HSE06 run on Cd5 Se4 Te2 Zn1 (space group P3m1), P dopant on a Se site (PSe) (site 2 of 4), 1-in-16 replacement finished: calculated largest gap near E_F = 1.308 eV, calculated energy of the lowest unoccupied state relative to the highest occupied state = 0.000 eV
r2SCAN run on B2 VRu (space group Pm-3m), Re substituting for V, 1 in 16 finished: DOS near E_F (about ±0.4 eV) = 1.201 states/eV per atom
HSE06 run on Hg3 S1 Te2 (space group Imm2), (100) surface plane, slab thickness = 11.2 Å (remark: doubtful: it includes the strain energy of another functional's geometry) finished: E_surf = 0.12 J m-2
vdW-DF3-opt1 run on La3NPSb (space group P21/m) finished: calculated band gap = 0.00 eV
BEEF-vdW run on Ti2RuNi2Al5 (space group P4/mmm), Ga substituting for Al (13-fold site), 1 in 20 finished: DOS near E_F (about ±0.4 eV) = 0.614 states/eV per atom
r2SCAN+D3(BJ) run on Mo2 Re1 S1 Se5 (space group Cm), atomically thin sheet, 1-layer slab finished: average distance from each atom to its closest neighbor = 2.453 Å, geometric thickness (center to center of the outermost atoms) = 3.365 Å, unit cell dimension a = 5.740 Å, b-axis length = 9.775 Å
MS-B86bl run on Au1 Pd1 Sb2 (space group P-3m1), (10-10) surface plane, slab thickness = 11.1 Å (remark: doubtful: it includes the strain energy of another functional's geometry) finished: E_surf = 0.56 J m-2
r2SCAN+D3(BJ) run on Pt5S5Se3Te2 (space group P3m1), neutral Pt-on-Se antisite (site 2 of 3), 45-atom cell finished: DOS near E_F (about ±0.4 eV) = 0.263 states/eV per atom